LDA gives a lead-on-aluminum substitution in Ti-Co-Al compound TiCo4Al (space group F-43m, no. 216) (1 out of 4) (remark: doubtful) a total spin magnetic moment of the cell of 0.001 μB.
PBE predicts that a neutral vacancy on the titanium sublattice in Ti-Nb-Co compound TiNbCo4 (space group F-43m, no. 216) (24-atom simulation cell) (remark: doubtful) has a total spin magnetic moment of the cell of 2.797 μB.
LDA predicts that a neutral vacancy on the silicon sublattice in willemite-II trisilicon tetranitride (28-atom simulation cell) has a total spin magnetic moment of the cell of 4 μB and a highest spin moment of any atom of 0.409 μB.
PBE predicts that a neutral cadmium-on-phosphorus antisite defect in BaCd2P2 (barium cadmium phosphide) (space group P-3m1, no. 164) (30-atom simulation cell) (remark: doubtful: the moment doesn't fit the electron count, so bands are partly filled on this k-mesh) has a total spin magnetic moment of the cell of 0.688 μB and a highest spin moment of any atom of 0.060 μB.
SCAN predicts that an oxygen-on-nitrogen substitution in layered hexagonal aluminium nitride (space group P6_3/mmc, no. 194) (1 out of 24) (remark: doubtful) has a total spin magnetic moment of the cell of 0.259 μB and a highest spin moment of any atom of 0.007 μB.
PBEsol predicts that a gallium-on-germanium substitution in Ge3Si3N8 (space group P-6, no. 174) (1 out of 6) (remark: doubtful: the moment doesn't fit the electron count, so bands are partly filled on this k-mesh) has a total spin magnetic moment of the cell of 0.846 μB and a highest spin moment of any atom of 0.184 μB.
r2SCAN+rVV10 gives a mercury-on-aluminum substitution in In2AlN3 (indium aluminum nitride) (space group P3m1, no. 156) (1 out of 4) a total spin magnetic moment of the cell of 1 μB and a highest spin moment of any atom of 0.384 μB.
PBE0 predicts that an antimony-on-zinc substitution in AlGaZnO4 (aluminum gallium zinc oxide) (space group Imma, no. 74) (1 out of 4) (remark: doubtful) has a total spin magnetic moment of the cell of 0.500 μB and a highest spin moment of any atom of 0.056 μB.
r2SCAN gives a carbon-on-nitrogen substitution (site 2 of 2) in beta-tritin tetranitride (space group P6_3/m, no. 176) (1 out of 16) a total spin magnetic moment of the cell of 1 μB and a highest spin moment of any atom of 0.541 μB.
PBEsol+D3(BJ) gives a silicon-on-antimony substitution (site 1 of 2) in GaAl4As3Sb2 (space group Cm, no. 8) (1 out of 6) (remark: doubtful) a total spin magnetic moment of the cell of 0.000 μB and a highest spin moment of any atom of 0.000 μB.
PBE gives a zinc-on-gallium substitution (site 2 of 2) in InGa2Al3N6 (indium gallium aluminum nitride) (space group Cm, no. 8) (1 out of 6) (remark: doubtful: the moment doesn't fit the electron count, so bands are partly filled on this k-mesh) a total spin magnetic moment of the cell of 0.689 μB and a highest spin moment of any atom of 0.119 μB.
PBE predicts that a lead-on-aluminum substitution (site 3 of 3) in GaAlAs2 (gallium aluminum arsenide) (space group P3m1, no. 156) (1 out of 12) (remark: doubtful: the moment doesn't fit the electron count, so bands are partly filled on this k-mesh) has a total spin magnetic moment of the cell of 0.528 μB and a highest spin moment of any atom of 0.077 μB.
PBE+D3(BJ) predicts that Cl substituting for S (next to 3 Mo) in WMoS2Se2 (space group P3m1) (under -1.5% of biaxial strain in the (0001) plane, 1 in 8) (remark: doubtful) has a total spin magnetic moment of the cell of 0.103 μB and a highest spin moment of any atom of 0.023 μB.
PBE predicts that a neutral native cesium interstitial in CsGaS2-mC16 (space group C2/c, no. 15) (32-atom simulation cell) has a total spin magnetic moment of the cell of 1 μB and a highest spin moment of any atom of 0.201 μB.
vdW-DF-cx predicts that a neutral Ti vacancy in TiSnS3Se (space group P3m1) (24-atom cell) (remark: doubtful) has a total spin magnetic moment of the cell of 0.491 μB and a highest spin moment of any atom of 0.093 μB.
PBE predicts that a neutral Mg vacancy in MgGeP2 (space group I-42d) (32-atom cell) (remark: doubtful: the moment doesn't fit the electron count, so bands are partly filled on this k-mesh) has a total spin magnetic moment of the cell of 1.185 μB and a highest spin moment of any atom of 0.098 μB.